Task: estimate the r²SCAN result for γ-MnO2 (C2/m).
Answer: zone-center phonon frequency shift due to spin-phonon coupling 52 cm-1 and min ω_opt(Γ) over both magnetic orders 105 cm-1